Computed values

We ran r²SCAN on In2Ga2AlAs2P3 (space group Cm) and found that its mean electron mass is 0.10 electron masses.